DFT results

KNa2Cl3 (Immm)
functional: r2SCAN+D3(BJ)
conduction-band effective mass: 0.42 mₑ

Li2SiO3 (dilithium metasilicate) (Cmc2_1, #36), neutral O self-interstitial (O_i), pure-element reservoirs, 48-atom supercell
functional: PW91
remark: doubtful: it includes the strain energy of another functional's geometry
defect formation energy: 2.23 eV

In5As3Sb2 (I-4m2, #119), (100) slab, film thickness 4.4 Å
functional: DFT-LDA
remark: doubtful: it includes the strain energy of another functional's geometry
γ_surf: 0.49 J/m2

TaNbW2S8 (Imm2, #44), neutral S vacancy (V_S) (site 2 of 4), 24-site supercell
functional: vdW-DF-C09
density of states within about 0.4 eV of the Fermi energy: 0.253 states/eV per atom

Na2Te (Pnma), (010) surface, 9.6 Å film
functional: WC
remark: doubtful: it includes the strain energy of another functional's geometry
γ_surf: 0.32 J/m2

La3Te2S (I4/mmm)
functional: DFT (PBE)
ΔHf: -1.72 eV/atom

Sb2Te3 (antimony tritelluride) (Pnma, #62), sheet, 2-layer stack
functional: PBE+D3(BJ)
mean nearest-neighbour distance: 2.902 Å
thickness t measured between outermost atomic centres: 12.63 Å
mean layer spacing: 6.693 Å

Mg3Zn2O5 (Immm, #71), (010) slab, film thickness 4.2 Å
functional: rigid-ion Morse (force field)
γ_surf: 1.05 J/m2

TiW2MoSe4Te3S (Pm, #6)
functional: PBE+D3(BJ)
remark: doubtful: the cell and its end members may not have kept one structure
enthalpy of mixing ΔH_mix from the Pm end members W3MoSe4Te3S and Ti3MoSe4Te3S: 17.35 meV/atom

GeSi4C4Sn (P3m1, #156), neutral C vacancy (V_C) (site 1 of 4), pure-element reservoirs, 30-atom supercell
functional: DFT (PBEsol)
remark: doubtful: a reported test of magnetic order or of stability may not show what is said of it
defect formation energy: -1.87 eV

Al2O3 (aluminium oxide), (0001) film, approximately 13 Å thick
functional: r2SCAN meta-GGA
E_vac − E_VBM: 6.92 eV

CaSnO3 (calcium metastannate) (R-3, #148)
functional: DFT (PBEsol)
ΔHf: -2.38 eV/atom

LiSr2Ge3 (Pnnm, #58)
functional: DFT (PBEsol)
density of states within about 0.4 eV of the Fermi energy: 0.253 states/eV per atom

ScInAl2O6 (P-3m1)
functional: DFT (PBEsol)
conduction-band effective mass: 0.43 mₑ

wurtzite boron monophosphide (P6_3mc, #186), (10-10) slab, film thickness 16.6 Å
functional: DFT (PBE)
electron affinity (EA): 4.45 eV

MgO (magnesium monoxide), neutral O self-interstitial (O_i), 54-atom supercell, Mg-rich conditions
functional: r2SCAN+rVV10
defect formation energy: 8.83 eV